First-principles data

1. polar Pca2₁ phase of Hf0.5Zr0.5O2 with 12.5 cat.% Te, stress-free, one quasi-random Hf14Zr14Te4O64 cell: DFT (PBEsol) (remark: not checked against measurements) Hill-averaged bulk modulus 199 GPa, GH 99 GPa
2. HfO2 in the polar orthorhombic Pca2_1 structure with Gd replacing 3.12% and Sc replacing 3.12% of the cations, charge-balanced by vacancies on 1.56% of the O sites, stress-free, one quasi-random Hf30GdScO63 cell: r2SCAN+rVV10 (remark: not checked against measurements) Hill-averaged bulk modulus 223 GPa, GH 112 GPa
3. Hf0.5Zr0.5O2 in the polar orthorhombic Pca2_1 structure doped with Ge at 3.12% of cation sites and containing uncompensated O vacancies at 3.12% of O sites, stress-free, one quasi-random Zr16Hf15GeO62 cell: r2SCAN+rVV10 (remark: not checked against measurements) Hill-averaged bulk modulus 201 GPa, GH 104 GPa
4. polar orthorhombic (Pca21) ZrO2 with Y on 6.25% of the cation sites, compensating vacancies on 1.56% of the O sites and uncompensated vacancies on 1.56% of the O sites, stress-free, one quasi-random Zr30Y2O62 cell: r2SCAN meta-GGA (remark: not checked against measurements) Hill-averaged bulk modulus 198 GPa, GH 94 GPa
5. La+Nb co-substituted ZrO2 with the tetragonal P42/nmc structure (cation-site fractions: 12.5% La, 12.5% Nb), stress-free, one quasi-random Zr24La4Nb4O64 cell: r2SCAN+rVV10 (remark: not checked against measurements; the tetragonal cell is distorted, and is tetragonal only on average) Hill-averaged bulk modulus 188 GPa, GH 55 GPa
6. ZrO2 in the monoclinic P21/c phase with cation-site fractions of 6.25% Y and 3.12% Si and a compensating O-site vacancy fraction of 1.56%, stress-free, one quasi-random Zr29Y2SiO63 cell: r2SCAN+rVV10 (remark: not checked against measurements) Hill-averaged bulk modulus 195 GPa, GH 74 GPa
7. polar o-HfO2 with 18.8% of the cations replaced by Nd and 4.69% of the O sites left vacant as compensation, stress-free, one quasi-random Hf26Nd6O61 cell: DFT-LDA (remark: not checked against measurements; the polar phase is strongly distorted) Hill-averaged bulk modulus 218 GPa, GH 93 GPa
8. ZrO2 in the polar orthorhombic Pca2_1 structure with Y replacing 6.25% and Ti replacing 3.12% of the cations, charge-balanced by vacancies on 1.56% of the O sites, stress-free, one quasi-random Zr29Y2TiO63 cell: DFT (PBEsol) (remark: not checked against measurements; uncertain, as one strain is very soft) Hill-averaged bulk modulus 202 GPa, GH 94 GPa